First-principles data

crystal & space group & functional & formation energy from the elements [eV atom⁻¹] \\
\hline
Ta$_{4}$W$_{2}$Mo$_{3}$ & No. 164 & LDA & -0.15 \\